Calculations on AgZn2 in C2/m, no. 12 with DFT-r2SCAN yield a shear modulus of 36.8 GPa, a Young's modulus of 98.4 GPa, a Poisson ratio of 0.34, a density of 8.74 g/cm³, a hydrostatic bulk modulus of 101 GPa and a universal anisotropy index of 0.20. With DFT-r2SCAN, we obtain for La2ZnSi in P2_1/m, no. 11 a shear modulus of 28.9 GPa, a Young's modulus of 73.6 GPa, a Poisson ratio of 0.27, a density of 5.74 g/cm³, a hydrostatic bulk modulus of 53.8 GPa and a universal anisotropy index of 0.67. Calculations on MgPt2B in P6222 with DFT-r2SCAN yield a shear modulus of 22.6 GPa, a Young's modulus of 64.9 GPa, a Poisson ratio of 0.43, a density of 11.9 g/cm³, a hydrostatic bulk modulus of 163 GPa and a universal anisotropy index of 0.20. With DFT-r2SCAN, we obtain for Mg4Ir2Au in I4/mmm, no. 139 a shear modulus of 40.9 GPa, a Young's modulus of 109 GPa, a Poisson ratio of 0.33, a density of 9.22 g/cm³, a hydrostatic bulk modulus of 107 GPa and a universal anisotropy index of 4.1.